Simulation summary

MgPd7Sb2 (space group I4/mmm) | r²SCAN | reflectivity at 450 nm 56 % | reflectivity at 550 nm 60 % | reflectivity at 633 nm 63 % | reflectivity at 650 nm 64 %
Sc5MgCo4 (space group P4/mmm) | r²SCAN | per-atom electron population of the occupied Sc(3d) states 2.0 | scandium 3d band centre (filled states only, Fermi level at zero) -1.58 eV | per-atom electron population of the occupied Co(3d) states 7.9 | cobalt 3d band centre (filled states only, Fermi level at zero) -1.71 eV